Simulation summary

TiBa3O5 (I4/mcm), (112)-oriented surface, terminated by half a plane of Ba over O, from the bulk band edges by DFT (r2SCAN) → electron affinity -0.59 eV
CrTa2O6 (P42/mnm), (001) surface, ending in half a plane of CrO2 over TaO2, from the bulk band edges by hybrid DFT (HSE06) → electron affinity 3.95 eV
pentahydroborite (CaB2O(OH)6·2H2O), (001)-oriented surface, terminated by H over OH, from the bulk band edges by r2SCAN+rVV10 → electron affinity 0.50 eV
V2MoO8 (C2/m), (201) surface, ending in half a plane of MoO over O, from the bulk band edges by hybrid DFT (HSE06) → electron affinity 6.64 eV
Cs2GeCl6 (Fm-3m), (111)-oriented surface, terminated by Cs over 3 Cl, from the bulk band edges by r2SCAN+rVV10 → electron affinity 4.28 eV
ZrRb2F6 (P-3m1), (0001)-oriented surface, terminated by Rb over 3 F, from the bulk band edges by hybrid DFT (HSE06) → electron affinity 0.50 eV
HgP2 (R3m), (0001) surface, ending in P over P and Hg, from the bulk band edges by hybrid DFT (HSE06) → electron affinity 4.32 eV
cubic antiperovskite Na3OCl, (210)-oriented surface, terminated by Na2O over NaCl, from the bulk band edges by hybrid DFT (HSE06) → electron affinity 1.23 eV
Cu[B(OH)4]Cl (P4/n), (102) surface, ending in Cl (out of Cu2O2H2Cl2) over H (out of OH), O (out of BO), half a plane of H, half a plane of H, O, B (out of BO), O (out of OH), Cu2O2H2Cl (out of Cu2O2H2Cl2) and OH, from the bulk band edges by DFT (r2SCAN) → electron affinity 5.96 eV
Nb2Sr4O9 (P63/m), (10-10)-oriented surface, terminated by 2 Sr (out of Sr2Nb2) over 2 O, O, O, 2 Nb (out of Sr2Nb2) and 2 O, from the bulk band edges by hybrid DFT (HSE06) → electron affinity -0.48 eV
NiGd2O4 (I4/mmm), (103)-oriented surface, terminated by half a plane of O over O and Gd, from the bulk band edges by r2SCAN+U → electron affinity 2.70 eV
MgCu2SiSeS3 (Cm), (001)-oriented surface, terminated by half a plane of Cu over SeS, from the bulk band edges by DFT (r2SCAN) → electron affinity 3.10 eV
HfZn2O4 (C2/m), (201)-oriented surface, terminated by half a plane of O over half a plane of Hf, half a plane of O and Zn, from the bulk band edges by DFT (r2SCAN) → electron affinity 2.67 eV
ordered Sn0.75Ge0.25O2 (Immm), (010)-oriented surface, terminated by 2 O over Sn3GeO4, from the bulk band edges by DFT (r2SCAN) → electron affinity 6.46 eV
Sn2Ba3 (P43212), (001)-oriented surface, terminated by Ba over Sn, from the bulk band edges by DFT (r2SCAN) → electron affinity 1.51 eV
C3H9AsN6O4 (P-1), (011)-oriented surface, terminated by H over H2O2, from the bulk band edges by hybrid DFT (HSE06) → electron affinity 1.28 eV
Ni2W(CN)8 (I4/mcm), (112) surface, ending in C2N2 over Ni2W2, from the bulk band edges by hybrid DFT (HSE06) → electron affinity 2.57 eV
Ca3HfZr2N6 (C2/m), (512) surface, ending in CaZrN2 (out of Ca3HfZr2N6) over Ca2HfZrN4 (out of Ca3HfZr2N6) and Ca3HfZr2N6, from the bulk band edges by hybrid DFT (HSE06) → electron affinity 2.47 eV
W2InLiO8 (C2/c), (130)-oriented surface, terminated by O (out of LiO) over half a plane of O, half a plane of In2W2O2, O, half a plane of O, O, O, Li (out of LiO) and WO, from the bulk band edges by hybrid DFT (HSE06) → electron affinity 4.76 eV
ordered Mg0.5Zn0.5Se (Pmc21), (010)-oriented surface, terminated by ZnSe over MgSe, from the bulk band edges by r2SCAN+rVV10 → electron affinity 4.04 eV
B1 PbTe, (111)-oriented surface, terminated by half a plane of Pb over Te, from the bulk band edges by hybrid DFT (HSE06) → electron affinity 3.17 eV; vs experiment: PbTe (Fm-3m): electron affinity = 4.7 eV
Cd2MgSe3 (Imm2), (132)-oriented surface, terminated by Cd2MgSe3 over Cd2MgSe3, from the bulk band edges by hybrid DFT (HSE06) → electron affinity 4.31 eV
HgCu2SiTeS3 (Cm), (11-1)-oriented surface, terminated by half a plane of Hg over S, from the bulk band edges by DFT (r2SCAN) → electron affinity 4.30 eV
ordered CdSe0.25S0.75 (R3m), (10-116)-oriented surface, terminated by Cd4SeS3 over Cd4SeS3, from the bulk band edges by r2SCAN+rVV10 → electron affinity 4.84 eV